{"compound": "CoCuIrSi", "space_group": "#216", "method": "r2SCAN", "Curie-Weiss temperature θCW [K]": -465}
{"compound": "FeIr2Ni", "space_group": "#119", "method": "r2SCAN + SOC", "magnetocrystalline anisotropy K [MJ/m³]": 3.89, "magneto-crystalline anisotropy energy E_MCA [meV per magnetic atom]": 0.62, "μ₀H_K [T]": 11, "hardness parameter κ": 2.44, "upper bound on (BH)_max [kJ/m³]": 163}
{"compound": "LaTiTaIr2", "space_group": "I-4m2", "method": "r2SCAN", "Ir-site Vzz [×10²¹ V/m²]": -23.8, "EFG asymmetry parameter η at the Ir site": 0.27, "magnitude of e²qQ/h at the Ir site [MHz]": 469, "highest pure quadrupole resonance frequency of iridium [MHz]": 237}
{"compound": "rhombohedral AlLaO3", "system": "(Mg(Al)–V(Al)) defect complex", "method": "HSE06", "remark": "the host may rearrange around Mg_Al–v_Al(+2); a level of Mg_Al–v_Al may be missing; shallow levels aren't counted", "highest stable q [e]": 2}